Computed values

r²SCAN predicts that Al3GaPt4Ca2 [P-4m2] has a product of resistivity and electron mean free path along the least favourable axis of 25.5 ×10⁻¹⁶ Ω m².